monolayer ZrS₂ supported by a polar CuGaP₂Se₆ monolayer (polar layer strained into a √3×√3 on 1×1 coincidence cell at 30° rotation, its side without copper facing ZrS₂ and its dipole pointing the opposite way) was studied in rev-vdW-DF2 (remark: not checked against measurements), where its electrostatic potential difference (top vacuum minus bottom vacuum) equals -0.450 V. Within HSE06-D3(BJ) on r2SCAN+rVV10 geometries, monolayer ZrS₂ supported by a polar CuInP₂Se₆ monolayer (polar layer strained into a √3×√3 on 1×1 coincidence cell at 30° rotation, its side without copper facing ZrS₂ and its dipole pointing the opposite way) (remark: not checked against measurements) is found to have an electrostatic potential difference (top vacuum minus bottom vacuum) of -0.415 V. Within HSE06-D3(BJ) on r2SCAN+rVV10 geometries, monolayer boron phosphide on a polar monolayer of α-In2Se3-type Ga2S3 (2×2 on √3×√3 cells, rotated by 30°, the polar layer strained to fit, the polar layer's dipole towards boron phosphide, which lies on its fourfold side) (remark: not checked against measurements) is found to have an electrostatic potential difference (top vacuum minus bottom vacuum) of 1.608 V. monolayer PtSe₂ supported by a polar CuBiP₂Se₆ monolayer (commensurate √3×√3/1×1 stack, 30° relative rotation, matching strain applied to the polar layer, its dipole moment directed towards PtSe₂, which faces its copper side) was studied in optB86b-vdW (remark: not checked against measurements), where its electrostatic potential difference (top vacuum minus bottom vacuum) equals 0.102 V.